Compound & Space group & Case & Theory & Result & measured \\
\hline
ordered Sr0.5Ca0.5TiO3 & I-42m, #121 & - & HSE06 & calculated band gap 3.75 eV & - \\
PbInTe2 & P4/mmm, #123 & (1 1 0) slab, 6.3 Å film & PBEsol & surface energy 0.19 J/m² & - \\
rock salt ZnO & - & (0 0 1) slab, 12.8 Å film & PBEsol & surface energy 0.76 J/m² & - \\
C40 TaSi2 & - & (0001) slab, 10.9 Å film & SevenNet-l3i5 (machine-learned potential) & surface energy 1.70 J/m² & - \\
zinc blende InN & - & (1 1 0) slab, 7.1 Å film & revPBE+D3(BJ) & electron affinity 4.45 eV & InN (P63mc): electron affinity 5.8 eV \\
Al2Ru2LaB & P4/mmm, #123 & cobalt substitutional on ruthenium (Co(Ru)), 1 in 8 & MACE-MPA-0 (machine-learned potential) & substitution energy 0.55 eV & - \\
SnTi2O6 & C222, #21 & - & WC & formation energy -2.44 eV per atom & - \\
tetragonal GeO2 & - & (0 0 1) slab, 7.2 Å film & PBE & electron affinity 6.34 eV & - \\
Cu4Zr3Si2 & P31m, #157 & neutral silicon self-interstitial (Si(i)), 27-atom cell & PBEsol & largest shift of a host atom 1.632 Å & - \\
vacancy-ordered double perovskite SnCs2Cl6 & Fm-3m, #225 & - & PBE & formation energy -1.56 eV per atom & - \\
Pt2TiTeSSe4 & - & two-dimensional crystal & r²SCAN & energy of mixing from TiPt2S2Se4 and TiPt2Te2Se4 as such sheets 46.63 meV/atom & - \\
SrCo2As2 & I4/mmm & - & PBE & volume 18.4 Å³ per atom & - \\